First-principles data

- Sb3As (Pmm2): r²SCAN+rVV10 average atomic basin volume of antimony from Bader analysis 28.8 Å^3, average atomic basin volume of arsenic from Bader analysis 26.8 Å^3
- Nb6GaGe (Pm-3): r2SCAN meta-GGA unscreened free-electron (Drude) plasma energy 4.01 eV, energy of the lowest plasmon mode 19.60 eV, total solar absorptance of an opaque surface 38 %, VLT (10 nm film) 18 %, average interband ε₂ between 800 and 2500 nm 48